| Compound | Symmetry | System | Theory | Result |
|---|---|---|---|---|
| NbC | Fm-3m | Pt migration by the interstitial mechanism | r²SCAN | Bader charge of Pt (in the lowest state) -1.10 e; magnetic moment of Pt (in the lowest state) 0 μB; relaxation volume (in the lowest state) 21.9 Å³; shortest Pt-C distance (in the lowest state) 2.12 Å; shortest Pt-Nb distance (in the lowest state) 2.48 Å |
| trigonal Ta<sub>2</sub>C | P-3m1 | interstitial Pt atom (Pt<sub>i</sub>) | r²SCAN | Bader charge of Pt -1.97 e; magnetic moment of Pt 0 μB; relaxation volume 21.4 Å³; shortest Pt-Ta distance 2.34 Å |